Relaxed structures from a DFT study of Cd on Zn's site at the Zn core of the 30° Shockley partial in ZnTe (F-43m)

They can include metastable forms and reference structures, such as a clean host or a free molecule. Learned potentials proposed many of the starting structures, and made any amorphous part.

The defect in the perfect supercell (CdTe288Zn287, charge -2), relaxed in r2SCAN:
576
Lattice="22.469 -21.184 0 22.469 21.184 0 0 0 17.2967" pbc="T T T"
Te 22.469 -18.537 0.001
Zn 24.965 -17.656 0.001
Te 17.476 -15.003 0.001
Te 24.963 -15.008 0.001
Zn 19.972 -14.123 0.001
Zn 27.459 -14.127 0.001
Te 12.483 -11.473 0
Te 19.971 -11.475 0.001
Te 27.454 -11.479 0.002
Zn 14.979 -10.592 0
Zn 22.467 -10.594 0.001
Zn 29.951 -10.597 0.002
Te 14.979 -7.944 0
Te 22.465 -7.946 0
Te 29.926 -7.949 0.013
Zn 9.988 -7.061 0
Zn 17.475 -7.062 0
Zn 24.96 -7.063 0.001
Zn 32.415 -7.062 0.022
Te 9.987 -4.414 0
Te 17.476 -4.415 0
Te 24.965 -4.415 0
Te 32.453 -4.413 0.002
Te 39.948 -4.414 0
Zn 4.995 -3.531 0
Zn 12.484 -3.532 0
Zn 19.973 -3.534 0
Zn 27.461 -3.532 0
Zn 34.939 -3.496 0.021
Te 4.994 -0.884 0
Te 12.484 -0.884 0
Te 19.974 -0.886 0
Te 27.462 -0.884 0
Te 34.944 -0.854 0.012
Te 42.444 -0.882 0
Zn 0.002 -0.001 0.001
Zn 7.49 -0.002 0
Zn 14.98 -0.002 0
Zn 22.47 -0.003 0
Zn 29.959 0 0
Zn 37.449 0.007 0.002
Te 7.49 2.645 0.001
Te 14.98 2.645 0
Te 22.471 2.645 0
Te 29.959 2.648 0
Te 37.449 2.655 0.002
Zn 9.987 3.527 0.001
Zn 17.478 3.525 -0.001
Zn 24.966 3.529 0
Zn 32.453 3.536 0
Zn 39.946 3.534 0.001
Te 9.986 6.174 0.001
Te 17.479 6.171 0
Te 24.967 6.177 0
Te 32.455 6.183 0
Zn 12.483 7.057 0.001
Zn 19.974 7.058 0
Zn 27.463 7.061 0
Zn 34.952 7.063 0
Te 12.483 9.705 0
Te 19.975 9.706 0
Te 27.464 9.709 0
Zn 14.993 10.551 0.021
Zn 22.472 10.591 0
Zn 29.959 10.593 0
Te 22.475 13.239 0
Te 29.961 13.24 0
Zn 17.516 14.121 0.021
Zn 24.971 14.122 -0.001
Te 24.968 16.77 0
Zn 19.975 17.653 0.001
Te 15.051 13.186 0.117
Zn 21.22 -17.655 2.162
Te 21.219 -15.007 2.163
Te 28.71 -15.007 2.162
Zn 16.227 -14.121 2.163
Zn 23.715 -14.125 2.163
Te 16.227 -11.474 2.163
Te 23.713 -11.478 2.163
Te 31.206 -11.476 2.162
Zn 11.235 -10.591 2.162
Zn 18.723 -10.593 2.163
Zn 26.209 -10.595 2.164
Te 11.236 -7.944 2.162
Te 18.722 -7.945 2.162
Te 26.199 -7.947 2.167
Te 33.702 -7.945 2.163
Zn 13.731 -7.062 2.162
Zn 21.218 -7.064 2.162
Zn 28.69 -7.061 2.174
Zn 36.199 -7.062 2.198
Te 6.243 -4.413 2.162
Te 13.732 -4.414 2.162
Te 21.221 -4.416 2.162
Te 28.707 -4.413 2.164
Te 36.199 -4.413 2.163
Zn 8.739 -3.531 2.162
Zn 16.228 -3.532 2.162
Zn 23.717 -3.533 2.162
Zn 31.204 -3.53 2.163
Zn 38.697 -3.532 2.162
Te 1.251 -0.883 2.163
Te 8.739 -0.884 2.163
Te 16.229 -0.885 2.162
Te 23.718 -0.885 2.162
Te 31.205 -0.881 2.164
Te 38.696 -0.883 2.162
Zn 3.747 0 2.162
Zn 11.236 -0.002 2.162
Zn 18.726 -0.005 2.161
Zn 26.214 -0.001 2.161
Zn 33.696 0.017 2.172
Zn 41.194 -0.001 2.162
Te 3.746 2.647 2.163
Te 11.235 2.645 2.163
Te 18.727 2.642 2.161
Te 26.215 2.647 2.162
Te 41.193 2.647 2.163
Te 33.7 2.661 2.167
Zn 6.242 3.529 2.162
Zn 13.732 3.526 2.163
Zn 21.222 3.527 2.162
Zn 28.71 3.531 2.162
Zn 36.2 3.535 2.164
Te 13.733 6.173 2.163
Te 21.224 6.175 2.162
Te 28.711 6.178 2.162
Te 36.2 6.182 2.163
Zn 16.235 7.038 2.171
Zn 8.738 7.059 2.162
Zn 23.719 7.059 2.161
Zn 31.206 7.063 2.162
Te 16.242 9.681 2.18
Te 23.721 9.707 2.162
Te 31.207 9.711 2.162
Zn 11.234 10.59 2.162
Zn 18.732 10.585 2.166
Zn 26.216 10.591 2.162
Te 18.754 13.234 2.18
Te 26.218 13.239 2.162
Zn 21.243 14.122 2.17
Zn 28.714 14.123 2.161
Te 21.225 16.77 2.163
Zn 23.721 17.654 2.163
Te 22.469 -18.537 4.324
Zn 24.966 -17.655 4.324
Te 17.475 -15.006 4.325
Te 24.965 -15.007 4.324
Zn 19.971 -14.124 4.325
Zn 27.462 -14.124 4.324
Te 12.482 -11.474 4.324
Te 19.97 -11.477 4.325
Te 27.461 -11.476 4.325
Zn 14.978 -10.592 4.324
Zn 22.466 -10.594 4.325
Zn 29.958 -10.593 4.324
Te 14.978 -7.945 4.324
Te 22.462 -7.947 4.326
Te 29.955 -7.945 4.325
Zn 9.989 -7.061 4.324
Zn 17.474 -7.063 4.324
Zn 24.957 -7.062 4.329
Zn 32.452 -7.062 4.324
Te 9.988 -4.413 4.324
Te 17.476 -4.415 4.324
Te 24.963 -4.414 4.325
Te 32.454 -4.413 4.324
Te 39.946 -4.415 4.324
Zn 4.996 -3.53 4.324
Zn 12.484 -3.532 4.324
Zn 19.973 -3.535 4.324
Zn 27.459 -3.53 4.325
Zn 34.951 -3.529 4.324
Te 4.995 -0.883 4.325
Te 12.484 -0.884 4.325
Te 19.974 -0.888 4.323
Te 27.46 -0.882 4.325
Te 34.95 -0.88 4.325
Te 42.442 -0.884 4.324
Zn 0 -0.001 4.324
Zn 7.491 0 4.324
Zn 14.98 -0.004 4.324
Zn 22.47 -0.003 4.323
Zn 29.956 0.001 4.325
Zn 37.448 0 4.324
Te 7.491 2.648 4.324
Te 14.981 2.644 4.325
Te 22.471 2.644 4.323
Te 29.957 2.649 4.325
Te 37.448 2.648 4.325
Zn 9.987 3.53 4.324
Zn 17.48 3.518 4.327
Zn 24.966 3.529 4.323
Zn 32.451 3.537 4.328
Zn 39.944 3.53 4.324
Te 9.987 6.178 4.324
Te 17.484 6.163 4.33
Te 24.968 6.177 4.323
Te 32.453 6.184 4.326
Zn 12.485 7.059 4.324
Zn 19.978 7.055 4.325
Zn 27.463 7.061 4.323
Zn 34.951 7.063 4.325
Te 12.484 9.707 4.324
Te 19.981 9.702 4.327
Te 27.465 9.709 4.323
Zn 14.983 10.585 4.327
Zn 22.476 10.588 4.325
Zn 29.96 10.594 4.323
Te 14.987 13.234 4.344
Te 22.485 13.237 4.33
Te 29.962 13.241 4.323
Zn 17.483 14.121 4.328
Zn 24.977 14.123 4.326
Te 24.969 16.77 4.325
Zn 19.974 17.652 4.324
Zn 21.22 -17.655 6.486
Te 21.22 -15.007 6.486
Te 28.711 -15.006 6.486
Zn 16.226 -14.123 6.486
Zn 23.716 -14.124 6.486
Te 16.226 -11.476 6.486
Te 23.716 -11.477 6.486
Te 31.207 -11.475 6.486
Zn 11.235 -10.591 6.486
Zn 18.722 -10.594 6.486
Zn 26.212 -10.593 6.486
Te 11.235 -7.944 6.486
Te 18.72 -7.946 6.486
Te 26.21 -7.945 6.486
Te 33.701 -7.944 6.486
Zn 13.731 -7.062 6.486
Zn 21.215 -7.063 6.486
Zn 28.707 -7.062 6.486
Zn 36.197 -7.06 6.486
Te 6.244 -4.413 6.486
Te 13.732 -4.415 6.486
Te 21.22 -4.416 6.486
Te 28.709 -4.414 6.486
Te 36.199 -4.412 6.486
Zn 8.74 -3.53 6.486
Zn 16.228 -3.533 6.486
Zn 23.715 -3.532 6.486
Zn 31.205 -3.531 6.486
Zn 38.697 -3.533 6.486
Te 1.249 -0.884 6.486
Te 8.74 -0.883 6.486
Te 16.229 -0.886 6.486
Te 23.716 -0.884 6.486
Te 31.205 -0.883 6.486
Te 38.696 -0.884 6.486
Zn 3.746 0 6.486
Zn 11.236 -0.001 6.486
Zn 18.727 -0.01 6.486
Zn 26.212 0 6.486
Zn 33.702 0.002 6.486
Zn 41.193 -0.002 6.486
Te 3.745 2.647 6.486
Te 11.236 2.647 6.486
Te 18.73 2.636 6.486
Te 26.213 2.648 6.486
Te 41.193 2.647 6.486
Te 33.702 2.65 6.486
Zn 6.242 3.53 6.486
Zn 13.733 3.528 6.486
Zn 21.224 3.525 6.486
Zn 28.709 3.532 6.486
Zn 36.199 3.531 6.486
Te 13.733 6.176 6.486
Te 21.227 6.172 6.486
Te 28.71 6.179 6.486
Te 36.199 6.179 6.486
Zn 8.739 7.061 6.486
Zn 16.232 7.053 6.486
Zn 23.722 7.058 6.486
Zn 31.205 7.066 6.486
Te 16.234 9.7 6.486
Te 23.724 9.705 6.486
Te 31.207 9.713 6.486
Zn 11.236 10.591 6.486
Zn 18.73 10.587 6.486
Zn 26.219 10.591 6.486
Te 18.734 13.236 6.486
Te 26.225 13.239 6.486
Zn 21.229 14.121 6.486
Zn 28.718 14.124 6.486
Te 21.224 16.769 6.486
Zn 23.72 17.652 6.486
Te 22.469 -18.537 8.648
Zn 24.965 -17.655 8.648
Te 17.475 -15.006 8.648
Te 24.965 -15.007 8.648
Zn 19.971 -14.124 8.648
Zn 27.462 -14.124 8.648
Te 12.482 -11.474 8.648
Te 19.97 -11.477 8.648
Te 27.461 -11.476 8.648
Zn 14.979 -10.592 8.648
Zn 22.466 -10.595 8.647
Zn 29.957 -10.593 8.648
Te 14.978 -7.945 8.649
Te 22.462 -7.947 8.647
Te 29.955 -7.944 8.648
Zn 9.989 -7.061 8.649
Zn 17.474 -7.063 8.649
Zn 24.956 -7.062 8.644
Zn 32.452 -7.062 8.648
Te 9.988 -4.413 8.649
Te 17.476 -4.415 8.649
Te 24.963 -4.414 8.648
Te 32.454 -4.413 8.649
Te 39.946 -4.415 8.648
Zn 4.996 -3.53 8.648
Zn 12.484 -3.532 8.648
Zn 19.973 -3.535 8.649
Zn 27.459 -3.53 8.647
Zn 34.951 -3.529 8.649
Te 4.995 -0.883 8.648
Te 12.484 -0.884 8.648
Te 19.974 -0.888 8.65
Te 27.46 -0.883 8.648
Te 34.95 -0.88 8.648
Te 42.442 -0.884 8.649
Zn 0 -0.001 8.648
Zn 7.491 0 8.648
Zn 14.981 -0.004 8.648
Zn 22.47 -0.003 8.649
Zn 29.956 0.001 8.647
Zn 37.447 0 8.648
Te 7.491 2.648 8.648
Te 14.981 2.644 8.648
Te 22.471 2.644 8.65
Te 29.957 2.649 8.648
Te 37.448 2.648 8.648
Zn 9.987 3.53 8.648
Zn 17.48 3.518 8.646
Zn 24.966 3.529 8.649
Zn 32.452 3.537 8.644
Zn 39.944 3.53 8.648
Te 9.987 6.178 8.649
Te 17.484 6.163 8.642
Te 24.968 6.177 8.65
Te 32.453 6.184 8.647
Zn 12.485 7.059 8.648
Zn 19.978 7.055 8.647
Zn 27.463 7.061 8.649
Zn 34.951 7.063 8.648
Te 12.484 9.707 8.648
Te 19.981 9.702 8.646
Te 27.465 9.709 8.649
Zn 14.983 10.585 8.645
Zn 22.476 10.588 8.647
Zn 29.96 10.594 8.649
Te 14.987 13.234 8.629
Te 22.485 13.237 8.643
Te 29.962 13.241 8.65
Zn 17.483 14.121 8.645
Zn 24.977 14.123 8.646
Te 24.969 16.77 8.648
Zn 19.974 17.652 8.648
Zn 21.22 -17.655 10.81
Te 21.219 -15.007 10.81
Te 28.71 -15.007 10.81
Zn 16.227 -14.121 10.81
Zn 23.715 -14.125 10.81
Te 16.227 -11.474 10.81
Te 23.713 -11.478 10.81
Te 31.206 -11.476 10.811
Zn 11.235 -10.591 10.81
Zn 18.723 -10.593 10.81
Zn 26.209 -10.595 10.809
Te 11.236 -7.944 10.811
Te 18.722 -7.945 10.81
Te 26.199 -7.947 10.806
Te 33.702 -7.945 10.81
Zn 13.732 -7.062 10.811
Zn 21.218 -7.064 10.81
Zn 28.69 -7.061 10.799
Zn 36.199 -7.062 10.774
Te 6.243 -4.413 10.81
Te 13.732 -4.414 10.811
Te 21.221 -4.416 10.811
Te 28.707 -4.413 10.808
Te 36.199 -4.413 10.81
Zn 8.739 -3.531 10.81
Zn 16.228 -3.532 10.811
Zn 23.717 -3.533 10.81
Zn 31.204 -3.53 10.809
Zn 38.697 -3.532 10.81
Te 1.25 -0.883 10.81
Te 8.739 -0.884 10.81
Te 16.229 -0.885 10.811
Te 23.718 -0.885 10.811
Te 31.205 -0.881 10.809
Te 38.696 -0.883 10.811
Zn 3.747 0 10.81
Zn 11.236 -0.002 10.81
Zn 18.726 -0.005 10.811
Zn 26.214 -0.001 10.811
Zn 33.696 0.017 10.8
Zn 41.193 -0.001 10.811
Te 3.746 2.647 10.81
Te 11.235 2.645 10.81
Te 18.727 2.642 10.811
Te 26.215 2.647 10.811
Te 41.193 2.647 10.81
Te 33.7 2.661 10.806
Zn 6.242 3.529 10.81
Zn 13.732 3.526 10.81
Zn 21.222 3.527 10.811
Zn 28.71 3.531 10.811
Zn 36.2 3.535 10.809
Te 13.733 6.173 10.81
Te 21.224 6.175 10.811
Te 28.711 6.178 10.811
Te 36.2 6.182 10.81
Zn 16.235 7.038 10.802
Zn 8.738 7.059 10.811
Zn 23.719 7.059 10.811
Zn 31.206 7.063 10.81
Te 16.242 9.681 10.792
Te 23.721 9.707 10.811
Te 31.207 9.711 10.811
Zn 11.234 10.59 10.81
Zn 18.732 10.585 10.806
Zn 26.216 10.591 10.811
Te 18.754 13.234 10.793
Te 26.219 13.239 10.811
Zn 21.243 14.123 10.802
Zn 28.714 14.123 10.811
Te 21.225 16.77 10.81
Zn 23.721 17.654 10.81
Zn 32.415 -7.062 12.95
Te 15.051 13.186 12.855
Te 22.469 -18.537 12.972
Zn 24.965 -17.656 12.972
Te 17.475 -15.003 12.972
Te 24.963 -15.008 12.972
Zn 19.972 -14.123 12.972
Zn 27.459 -14.127 12.971
Te 12.483 -11.473 12.973
Te 19.971 -11.475 12.972
Te 27.454 -11.479 12.971
Zn 14.979 -10.592 12.972
Zn 22.467 -10.594 12.972
Zn 29.951 -10.598 12.97
Te 14.979 -7.944 12.973
Te 22.465 -7.946 12.972
Te 29.926 -7.949 12.96
Zn 9.988 -7.061 12.973
Zn 17.475 -7.062 12.972
Zn 24.96 -7.063 12.972
Te 9.987 -4.414 12.973
Te 17.476 -4.415 12.973
Te 24.965 -4.415 12.972
Te 32.453 -4.413 12.971
Te 39.948 -4.414 12.972
Zn 4.995 -3.531 12.972
Zn 12.484 -3.532 12.972
Zn 19.973 -3.534 12.973
Zn 27.461 -3.532 12.972
Zn 34.938 -3.496 12.951
Te 4.994 -0.884 12.972
Te 12.484 -0.884 12.973
Te 19.974 -0.886 12.973
Te 27.462 -0.884 12.973
Te 34.944 -0.854 12.961
Te 42.444 -0.882 12.972
Zn 0.002 -0.001 12.972
Zn 7.49 -0.002 12.972
Zn 14.98 -0.002 12.972
Zn 22.47 -0.003 12.973
Zn 29.959 0 12.972
Zn 37.449 0.007 12.97
Te 7.49 2.645 12.972
Te 14.98 2.645 12.973
Te 22.471 2.645 12.973
Te 29.959 2.648 12.973
Te 37.449 2.655 12.971
Zn 9.987 3.527 12.972
Zn 17.478 3.524 12.973
Zn 24.966 3.529 12.973
Zn 32.453 3.536 12.972
Zn 39.946 3.534 12.971
Te 9.986 6.174 12.972
Te 17.479 6.171 12.973
Te 24.967 6.177 12.973
Te 32.455 6.183 12.973
Zn 12.483 7.057 12.972
Zn 19.974 7.058 12.972
Zn 27.463 7.061 12.973
Zn 34.952 7.063 12.972
Te 12.483 9.705 12.972
Te 19.975 9.706 12.973
Te 27.464 9.709 12.973
Zn 14.993 10.551 12.951
Zn 22.471 10.591 12.972
Zn 29.959 10.593 12.973
Te 22.475 13.239 12.973
Te 29.961 13.24 12.973
Zn 17.517 14.121 12.952
Zn 24.97 14.122 12.973
Te 24.968 16.77 12.973
Zn 19.975 17.653 12.972
Zn 21.226 -17.649 15.135
Te 21.221 -15.003 15.135
Te 28.7 -15.017 15.135
Zn 16.227 -14.121 15.135
Zn 23.718 -14.123 15.135
Te 16.227 -11.474 15.135
Te 23.714 -11.476 15.135
Te 31.182 -11.501 15.135
Zn 11.235 -10.591 15.135
Zn 18.723 -10.593 15.135
Zn 26.21 -10.594 15.135
Te 33.562 -7.996 15.135
Te 11.236 -7.944 15.135
Te 18.722 -7.945 15.135
Te 26.205 -7.946 15.135
Zn 13.732 -7.061 15.134
Zn 21.218 -7.063 15.135
Zn 28.7 -7.062 15.135
Cd 36.198 -7.067 15.134
Te 6.243 -4.414 15.135
Te 13.732 -4.414 15.135
Te 21.221 -4.416 15.135
Te 28.709 -4.415 15.135
Te 36.2 -4.27 15.134
Zn 8.739 -3.531 15.135
Zn 16.228 -3.532 15.134
Zn 23.717 -3.533 15.135
Zn 31.206 -3.531 15.134
Zn 38.722 -3.497 15.134
Te 1.248 -0.885 15.135
Te 8.739 -0.884 15.135
Te 16.229 -0.885 15.135
Te 23.718 -0.885 15.135
Te 31.207 -0.883 15.135
Te 38.711 -0.855 15.135
Zn 3.744 -0.004 15.135
Zn 11.235 -0.002 15.135
Zn 18.726 -0.005 15.135
Zn 26.214 -0.001 15.135
Zn 33.7 0.008 15.134
Zn 41.206 0.015 15.135
Te 3.741 2.643 15.135
Te 11.235 2.646 15.135
Te 18.727 2.643 15.135
Te 26.215 2.647 15.135
Te 33.702 2.656 15.135
Te 41.198 2.659 15.135
Zn 6.238 3.521 15.135
Zn 13.732 3.527 15.135
Zn 21.222 3.528 15.135
Zn 28.711 3.531 15.135
Zn 36.2 3.534 15.135
Te 13.732 6.175 15.135
Te 21.222 6.176 15.135
Te 28.711 6.178 15.135
Te 36.2 6.181 15.135
Zn 8.726 7.04 15.135
Zn 16.23 7.055 15.135
Zn 23.718 7.06 15.135
Zn 31.206 7.064 15.135
Te 16.23 9.703 15.135
Te 23.719 9.708 15.135
Te 31.207 9.711 15.135
Zn 11.208 10.553 15.135
Zn 18.727 10.589 15.135
Zn 26.215 10.591 15.134
Te 18.729 13.238 15.135
Te 26.218 13.239 15.135
Zn 21.225 14.121 15.134
Zn 28.713 14.123 15.134
Te 21.222 16.769 15.135
Zn 23.718 17.651 15.135
